First-principles data

[r2SCAN+rVV10] surface-fluorinated β-Ga2O3(010), 11.6 F nm⁻², reaction Ga* + 3 F* + 2 Hhfac(g) → Ga vacancy + GaF(hfac)2(g) + 2 HF(g) at a top Ga atom (originally bonded to 3 F and 2 O), periodic surface cell, 1.37 nm² in area (remark: this method missed its lab check on which materials etch; the surface is metastable, as it has a lower form): overall reaction energy, normalised to the number of atoms removed = 3.89 eV
[ωB97M-V//r2SCAN+rVV10] a-Si3N4 with 4.3 NH2/nm² and 4.3 NH/nm², reaction Mo(CO)6 → MoC6O6(NH2)* (in which the surface's Si-N bond parts, with what it took from the surface in brackets) at a full inhibitor layer of methanesulfonic acid (bound by MeSO3H + NH2* → CH3SO3* + NH3; 3.4 per nm²), 1.16 nm² of surface per supercell (remark: not checked against measurements; its edge-sharing tetrahedra may be unusually reactive; one patch of a glass that a learned potential made; the slab has a lower form): E(adsorbed products) − E(separated reactants) = 0.32 eV
[RPBE//rev-vdW-DF2] the reaction MoNCl* + H* → MoN* + HCl* on Mo/N-terminated β-Mo2N(001) (remark: probably too high; only an estimate, as no saddle converged): transition-state energy relative to the separately adsorbed reactants = 4.51 eV
[ωB97M-V//ωB97X-D3(BJ)] the gas-phase dissociative ionization e⁻ + MoH(CO)5 → Mo(CO)5⁺ + H + 2 e⁻ (remark: not checked against measurements): reaction threshold energy from thermochemistry at 0 K = 9.59 eV
[r2SCAN+rVV10] SiO2(101) surface (α-cristobalite) bearing 4.9 OH/nm² as single silanols, reaction O-MoOCl3* + NH3 → O-MoOCl2(NH2)* + HCl (co-reactant's ligand exchange; following O-H* + MoOCl4 → O-MoOCl3* + HCl; the grafted Mo is bonded to one O of the surface), slab model with a 1.63 nm² lateral cell: zero-point vibrational energy (ZPVE) correction to the adsorption energy of the reactant before it reacts = 0.13 eV, zero-point vibrational energy (ZPVE) correction to the reaction energy between separated reactants and separated products = -0.10 eV
[transition-state theory on optB88-vdW//r2SCAN+rVV10 (no better than guessing on published processes)] Cu2O(100) with 5.6 bridging OH per nm² (a model of copper's native oxide) versus methylated amorphous SiO2 (a model of SiOCH), with 2.8 Si-CH3 and 1.4 OH per nm², initial uptake of bis(ethylcyclopentadienyl)ruthenium after the inhibitor (dimethylamino)trimethylsilane (100 Pa; a full layer wherever it stays), precursor at 10 Pa (remark: r2SCAN+rVV10 missed its lab check on sticking probabilities; first steps on ideal surfaces, not a film's selectivity; one patch of a glass that a learned potential made; the slab may have a lower form; this approach missed its lab check on selectivity; uptake on oxidised Cu is rough): base-10 logarithm of the oxidized-Cu-to-SiOCH uptake rate ratio at 150 °C = -10.9, base-10 logarithm of the oxidized-Cu-to-SiOCH uptake rate ratio at 250 °C = -9.1, base-10 logarithm of the oxidized-Cu-to-SiOCH uptake rate ratio at 350 °C = -7.7
[vdW-DF2] SbH3 on clean Cu(111), molecularly adsorbed at 1.14 per nm² (remark: at best metastable, as a reacted form is lower in r2SCAN+rVV10): shortest Sb(adsorbate)-Cu(surface) bond length = 2.79 Å
[r2SCAN on HSE06 geometries] 4H-carborundum, (O_i + O_i) complex, 4H polytype, charge +1, spin 1/2, about Cs symmetry, nucleus: Si with 2 O at 1.58 to 1.70 Å and 2 C at 1.78 Å, 2.61 Å from the atom with the most spin (remark: this charge is never the stable one): local spin population from Voronoi analysis = 0.019 electrons
[PBEsol] TiAl in P4/mmm, randomly placed Al atoms on Ti sites, 2.9 per 100 lattice sites, or 6% of the Ti sites: density = 3.88 g/cc, (V − V_perfect)/V_perfect at equal number of lattice sites (uncertainty ≥ 0.5 pp) = -0.1 %
[r2SCAN+rVV10] zinc-blende-type Al0.67Sc0.33N alloyed with Ti, with cation-site fractions of 6.25% Ti and 2.08% compensating vacancies, cell and ions relaxed to zero stress, single Al28Sc16Ti3N48 SQS cell: Al effective coordination number = 4.0, average length of bonds to Al = 1.910 Å, Sc effective coordination number = 4.0, average length of bonds to Sc = 2.074 Å, Ti effective coordination number = 3.9, average length of bonds to Ti = 1.912 Å
[r2SCAN] amorphous InGaZnO4 (a-InGaZnO4), H atom (of a hydroxyl; nearest O at 1.000 and 1.61 Å; its O has Ga at 1.96 Å (which has 5 O), Zn at 2.07 Å (5 O), In at 2.55 Å (5 O)) at interstitial H (charge -1; as a hydroxyl; nearest metals Ga at 2.6 Å, Zn at 2.6 Å, Zn at 2.8 Å, In at 2.9 Å and In at 3.1 Å) (remark: such values missed their lab check, which had only other elements; a learned potential made the glass; metals trap two of the electrons, and in HSE06 such forms are almost never as stable as charge +1): nuclear quadrupole coupling constant C_Q of ²H = 0.188 MHz, ηQ = 0.02
[HSE06 on r2SCAN geometries] amorphous In-Ga oxide (In:Ga = 1:5), O atom (bonded to 1 In and 2 Ga at 1.86 to 2.14 Å), defect-free, quenched sample 2 (remark: such values missed their lab check; a learned potential made the glass; the sign means little, as η is near 1): C_Q(¹⁷O) = 5.81 MHz
[ωB97M-V//PBE0-D3(BJ)] gas-phase reaction Al(C2H5)2(CH3) → AlH(C2H5)(CH3) + C2H4 (remark: this method missed its lab check): reaction enthalpy at 298 K = 120.5 kJ/mol
[r2SCAN+rVV10] atomic N on adsorbate-free rutile SnO2(110), adsorbate surface density 0.78 × 10¹⁸ m⁻² (remark: the gap nearly closes, so it's sensitive to the cell and method; at best metastable, as a reacted form is lower in r2SCAN+rVV10): net charge of the adsorbed species by Bader partitioning = 0.12 e, ΔE_vac on adsorption = -0.35 eV, size of the Hirshfeld-partitioned spin moment on the adsorbed species = 1.50 Bohr magnetons
[HSE06] P on S's site beside a vacancy of S in the same plane in free-standing monolayer 2H-WS2: stable charge state at midgap Fermi level = -1 e, maximum stable charge state = 0.00 e, minimum stable defect charge q_min = -1 e
[r2SCAN+rVV10] clean TiN(100) slab, F atom (bonded to Mo; 3.9 Å above the adsorbate-free surface's top heavy atom) of intact adsorbed MoF6, adsorbed at a surface density of 0.86 × 10¹⁴ per cm²: interatomic distance between bonded F and Mo atoms = 1.90 Å